Calculated properties

Compound & Space group & Functional & Remark & Computed minimum direct band gap [eV] \\
\hline
LaDyAl2O6 & R32 & HSE06 hybrid DFT & 4f levels left out & 6.25 \\